Calculated properties

| Compound | System | Functional | Remark | Result |
|---|---|---|---|---|
| amorphous Si₃N₄ film surface with NH₂ and NH site densities of 4.3 and 4.3 nm⁻², respectively | reaction N-H* + Hf(MeCp)2Me(OMe) → N-Hf(MeCp)2(OMe)* + CH4 (Hf(MeCp)2Me(OMe) = methoxo(methyl)bis(methylcyclopentadienyl)hafnium) at a full inhibitor layer of acetylacetone (enol) (bound by Hacac + NH2* → C5H7O2* + NH3; 3.4 per nm²), 1.16 nm² cell | optB88-vdW//r2SCAN+rVV10 | not checked against measurements; from a constrained structure, not a true saddle; its edge-sharing tetrahedra may be unusually reactive; one patch of a glass that a learned potential made; the slab has a lower form | transition-state energy (relative to the separated reactants) 6.78 eV; activation barrier (from the adsorbed state) 7.79 eV; shift of the transition-state energy by the inhibitor (inhibited less uninhibited surface, each at its best site) 6.93 eV |
| a-InGaZnO (In:Ga:Zn = 1:1:4) | Zn atom (bonded to 5 O; to 4 O without the defect; 3.38 Å from the defect) at interstitial H (charge -1; as a hydroxyl; nearest metals Zn at 2.2 Å, Zn at 2.3 Å, In at 2.5 Å, Zn at 2.7 Å and Zn at 2.9 Å) | r2SCAN meta-GGA | such values missed their lab check; a learned potential made the glass; metals trap two of the electrons, and in HSE06 such forms are almost never as stable as charge +1; includes a lasting rearrangement of the glass | quadrupole coupling C_Q of ⁶⁷Zn -12.2 MHz; field-gradient asymmetry η 0.86 |
| amorphous Ga-Zn oxide (Ga:Zn = 1:1) | 90 O atoms, defect-free, quenched sample 1 | r2SCAN meta-GGA | not checked against measurements; a learned potential made the glass | mean initial-state O 1s binding-energy shift (of the 35 bonded to 2 Ga and 1 Zn, relative to the mean of all) -0.02 eV; mean initial-state O 1s binding-energy shift (of the 8 bonded to 2 Ga and 2 Zn, relative to the mean of all) 0.03 eV; mean initial-state O 1s binding-energy shift (of the 8 bonded to 3 Ga, relative to the mean of all) 0.22 eV; mean initial-state O 1s binding-energy shift (of the 10 bonded to 1 Ga and 2 Zn, relative to the mean of all) -0.34 eV; mean initial-state O 1s binding-energy shift (of the 20 bonded to 1 Ga and 3 Zn, relative to the mean of all) 0.19 eV; mean initial-state O 1s binding-energy shift (of the 3 bonded to 4 Zn, relative to the mean of all) -0.10 eV |
| bare tungsten(110) | reaction [CH2O]* + Mo(NtBu)2(NMe2)2 → NMe2* + [CH2O]Mo(NtBu)2(NMe2)* (Mo(NtBu)2(NMe2)2 = bis(tert-butylimido)bis(dimethylamido)molybdenum) at a full inhibitor layer of trimethoxy(propyl)silane (bound by Si(nPr)(OMe)3 → SiC5H13O2* + CH2O* + ½ H2; 2.0 per nm²), less one molecule per cell,, 1.48 nm² cell | r2SCAN+rVV10 | not checked against measurements; the reference layer relaxed to a lower form | reaction energy (from the separated reactants to the adsorbed products) -1.75 eV |